Simulation summary

BEEF-vdW run on orthorhombic FeMn3PtNi4 in Imm2, No. 44 (remark: not the ground state) finished: density of states within about 0.4 eV of the Fermi energy = 1.117 states/eV per atom, spin polarization near the Fermi level = 8.31 %, largest local spin magnetic moment μ_spin = 3.301 μB